Simulation summary

Q: What does DFT (r2SCAN) give for ZnS [F-43m] (in tension along [110], other stresses relaxed)?
A: The minimum Zn–S distance at maximum stress among atoms that are neighbors in the unstrained crystal is 2.3 Å and the length of the longest original Zn–S bond at the stress maximum is 2.60 Å.